Computed values

Q: What does PBEsol (partly with r2SCAN force constants) + T-matrix and Boltzmann transport give for N on O's site in alpha-Ga2O3 (space group R-3c) (charge -1, no free-carrier scattering, averaged over directions) (remark: the same calculation in r2SCAN missed its lab check on dopants that give free carriers; the defect's scattering is probably a little low)?
A: The defect density required to reduce the lattice thermal conductivity by 10% at 300 K is 5.7e+20 per cm³.

Q: What does r2SCAN+rVV10 give for a 5-layer stack of MoS2 in AbA CaC AcA CbC BcB stacking (sites lettered from the bottom, anions in capitals) (remark: not checked against measurements)?
A: The mean on-site electrostatic potential of layer 5 with respect to that of layer 4 (layers labeled from the bottom) is -8.7 mV and the interlayer electron transfer from layer 4 up to layer 5 is 0.05 ×10¹² cm⁻².

Q: What does RPBE give for an Os antisite on the Al site (Os_Al) in Os₂Al₃ (space group I4/mmm) (4e sublattice of Al) (remark: it's magnetic in only some functionals)?
A: The m_loc(Os defect), sign relative to the total moment of the cell is 0.00 μB.

Task: estimate the HSE06 on r2SCAN geometries result for an O atom (bonded to 2 In and 2 Zn; 2.93 Å from the defect) at interstitial H (charge -1; as a hydroxyl; nearest metals Zn at 2.4 Å, Zn at 2.4 Å, Zn at 2.4 Å, Zn at 2.9 Å and Zn at 3.0 Å) in glassy InGaZnO₄ (remark: such values missed their lab check; a learned potential made the glass; metals trap two of the electrons, and in HSE06 such forms are almost never as stable as charge +1; includes a lasting rearrangement of the glass; the sign means little, as η is near 1).
Answer: ¹⁷O quadrupole coupling C_Q (eQV_zz/h) -4.02 MHz

Task: estimate the r2SCAN on HSE06 geometries result for H at an interstitial site (Hᵢ) in monoclinic ZrO₂ (space group P2₁/c) (charge 0, spin 1/2, about C1 symmetry, nucleus: H with 1 O at 0.98 Å and 1 Zr at 2.36 Å, part of the defect, 2.36 Å from the atom with the most spin) (remark: this charge is never the stable one).
Answer: ¹H isotropic hyperfine coupling constant 6.41 MHz, ¹H dipolar hyperfine coupling T (A∥ = a_iso + 2T) 2.13 MHz and Voronoi atomic spin population ρ 0.010 electrons

Task: estimate the PBEsol + transition-state theory with r2SCAN vibrations result for the W adatom on bcc W(321) (ideal cut) (remark: the same calculation in r2SCAN missed its lab check; a lower path may exist).
Answer: log10 D_defect (cm²/s) at 300 °C, ⊥ [1̄11] -21.4, log10 of the in-plane surface mass-transfer diffusivity δD perpendicular to [1̄11] in cm³/s at 100 °C -50.4, log10 of the in-plane surface mass-transfer diffusivity δD perpendicular to [1̄11] in cm³/s at 300 °C -35.9 and log10 of the in-plane surface mass-transfer diffusivity δD perpendicular to [1̄11] in cm³/s at 400 °C -31.9

Q: What does RPBE//rev-vdW-DF2 give for the reaction TaH* + H* → Ta* + H2* on N-terminated ε-TaN(10-11) (remark: probably too high; no saddle, and the path may rise further; a reactant or product has no intact minimum)?
A: The top of the proposed energy profile, referenced to the individually adsorbed reactants is 1.80 eV.

Q: What does r2SCAN+rVV10 give for a surface O atom (bonded to H and Ga; accepting an H bond from O; 0.1 Å below the adsorbate-free surface's top heavy atom) beside the adsorbed product of the step O-H* + HfCl4 → O-HfCl3* + HCl on OH/H₂O-terminated GaN(0001) (3:1, one adsorbate on each top Ga atom) (surface coverage 0.95 nm⁻²) (remark: the slab has an unscreened polarization field; the surface is metastable, as it has a lower form; the product may have lower forms)?
A: The r(O-H) is 0.97 Å, the r(O-Ga) is 1.83 Å and the length of the hydrogen bond accepted from oxygen, measured between H and the acceptor is 1.60 Å.

Q: What does r²SCAN give for an In atom (bonded to 5 O; 3.52 Å from the defect) (the lower in shift of 2 such) at an O vacancy holding two H (charge 0; as two H on metals; the missing O was bonded to 2 In, 1 Ga and 1 Zn; nearest metals Ga at 2.2 Å, Zn at 2.2 Å, In at 2.2 Å, In at 2.3 Å and In at 3.6 Å) in amorphous indium gallium zinc oxide with an atomic ratio of In:Ga:Zn = 10:1:1 (remark: not checked against measurements; a learned potential made the glass; with the core hole its sign may differ)?
A: The initial-state In 1s core-level binding energy shift relative to the In average in the defect-free film is 0.14 eV and the initial-state In 1s core-level binding energy shift relative to the same atom in the defect-free structure is -0.07 eV.

Task: estimate the r2SCAN+rVV10 result for the reaction [C4H4N]* + HfCl4 → Cl* + [C4H4N]HfCl3 at a full inhibitor layer of pyrrole (bound by pyrrole + OH* → C4H4N* + H2O; 3.3 per nm²), less one molecule per cell, on amorphous HfO₂ surface with an OH density of 6.7 nm⁻² (surface cell area 1.19 nm²) (remark: not checked against measurements; one patch of a glass that a learned potential made; the separated products may be too high).
Answer: overall energy change of reaction from isolated reactants to isolated products -0.16 eV

Q: What does rev-vdW-DF2 give for CH2N adsorbed on Al-terminated RuAl(100)?
A: The total net Bader charge summed over the adsorbate atoms is -1.00 e, the adsorption-induced work function shift Δφ for a surface area of 1.07 nm² per adsorbate is -0.16 eV and the wavenumber of the stiffest harmonic adsorbate mode is 2984 cm-1.

Q: What does r2SCAN ΔSCF on r2SCAN+rVV10 geometries give for a C atom (in C4H9O; bonded to 3 H and C) of reacted butanal (turned into C4H9O (with H from the slab, on Ru)) on 1 ML H(fcc)/Ru(0001) (surface coverage 0.99 nm⁻²) (remark: its lab check passed, but had no case like this; other products may be lower; the hole is probably overscreened in this small cell)?
A: The BE(C 1s) relative to the Fermi edge with single-line experimental calibration is 284.71 eV.

Task: estimate the optB88-vdW//rev-vdW-DF2 result for acetylacetonate adsorbed on Mo(111) (1.55 nm² cell, acac: acetylacetonate) (remark: not checked against measurements; lies above a mixture of thinner and denser layers in rev-vdW-DF2).
Answer: average formation energy ΔE_form per adsorbed species at 1.3 adsorbates/nm², with gaseous CH₄, H₂O and H₂ as references 2.15 eV

Q: What does HISS + one-dimensional multiphonon theory with HSE06 coupling give for Y at an interstitial site (Yᵢ) in Si (M_tot = 0 μ_B at q = +3, M_tot = 1 μ_B at q = +2) (remark: other routes probably dominate; such values missed their lab check badly, and real capture can be far faster)?
A: The hole capture cross-section σp at 300 K via direct multiphonon emission, defect charge q = +2 before capture is 3.1e-22 cm².

Q: What does HSE give for wurtzite Al₀.₆₇Sc₀.₃₃N doped with 16.7% In on the cation sites (σ = 0, single SQS configuration, Al₂₄Sc₁₆In₈N₄₈) (remark: the same calculation in r2SCAN+rVV10 missed its lab check)?
A: The basal-plane high-frequency permittivity ε∞,11, 3 ∥ c is 5.02 and the electronic contribution-only relative permittivity ε∞,33, 3 ∥ c is 5.26.

Q: What does PBE0-D3(BJ) give for the gas-phase reaction GaMe2(iPr) → GaHMe2 + propene?
A: The magnitude of the imaginary frequency at the transition state is 793 cm-1, the r‡(C···H), breaking is 1.659 Å, the r‡(Ga···C), breaking is 2.171 Å and the Ga···H separation in the TS structure for the nascent bond is 1.681 Å.

Q: What does scalar-relativistic r2SCAN give for the Be–Na pair (neutral atoms, isolated) (lowest electronic state found, relative to the separated-atom limit) (remark: not checked against measurements)?
A: The two-body interaction energy at 0.25 Å separation is 708.4 eV, the two-body interaction energy at 0.3 Å separation is 498.1 eV, the two-body interaction energy at 0.35 Å separation is 371.9 eV, the two-body interaction energy at 0.4 Å separation is 280.9 eV, the two-body interaction energy at 0.45 Å separation is 211.4 eV and the two-body interaction energy at 0.5 Å separation is 159.2 eV.

Q: What does HSE06 on r2SCAN geometries give for the (111) coherent twin boundary in AlAs (space group F4̄3m) (rotation twin, 2% biaxial tensile strain in the plane, repeat distance 36 Å) (remark: not checked against measurements)?
A: The computed bandgap of the fault-free crystal is 1.967 eV.

Task: estimate the harmonic transition-state theory on optB88-vdW//rev-vdW-DF2 result for ring cleavage of surface-bound cyclo[C(CCH)CCCHCH] to give the open-chain species CHCC(C)CHCHC* on Ir(211) (remark: the same calculation in rev-vdW-DF2 missed its lab check on barriers).
Answer: log₁₀ of the forward rate constant kf (s⁻¹) at 200 °C 3.8, log₁₀ of the forward rate constant kf (s⁻¹) at 300 °C 5.4, log₁₀ of the forward rate constant kf (s⁻¹) at 400 °C 6.5 and log₁₀ of the backward rate constant kb (s⁻¹) at 300 °C 1.7

Task: estimate the r2SCAN+rVV10 result for Zr/1H-MoS₂ monolayer with one upper-face S monovacancy (one Zr atom, no substrate) (adsorption site on approach from below) (remark: this method missed its lab check).
Answer: z (mid-plane of the sheet = 0) -3.14 Å

Q: What does HISS give for Os at the Al position (Os_Al) in α-Al₂O₃ (space group R3̄c) (M_tot = 1 μ_B at q = -2, M_tot = 0 μ_B at q = -3) (remark: one charge is never the lowest (negative U); a lower electronic state was found; the carrier changes its orbital on the way; one vibration describes it poorly; such barriers missed their lab check, and real ones can be far lower)?
A: The classical thermal barrier for electron capture from the 1D configuration-coordinate model, starting charge state -2 is 0.77 eV, the electron capture barrier from Marcus theory (initial charge state -2) is 0.22 eV and the Marcus activation energy for hole capture by the defect in charge state -3 is 1.97 eV.

Q: What does r²SCAN give for Ti at the W position (Ti_W) in WSi₂ (space group I4/mmm)?
A: The net Bader charge of titanium is 1.16 e, the Ti site moment, m(Ti) is 0.0 μB, the trace of the relaxation volume tensor is 0.9 Å^3, the d_min(Ti-Si) is 2.58 Å and the d_min(Ti-W) is 3.23 Å.

Q: What does RPBE-D3//r2SCAN+rVV10 give for atomic N adsorbed on Si0.5Ge0.5(100)-(2×1), with one H on each dimer atom (coverage 0.82 per nm², reacted: NH (with H from the surface, on Si)) (remark: not checked against measurements; one random arrangement of the alloy; other products may be lower)?
A: The ΔE_ads, reactive, from the gas phase (exothermic < 0) is -4.51 eV.

Task: estimate the r2SCAN+rVV10//rev-vdW-DF2 result for the surface reaction Al(CH₂CHCH₂)I_ads → Al(CH₂CHCH₂)_ads + I_ads on NiAl(110), Al/Ni termination (remark: the same calculation in rev-vdW-DF2 missed its lab check; only an estimate, as no saddle converged).
Answer: transition-state energy relative to the adsorbed reactant 0.11 eV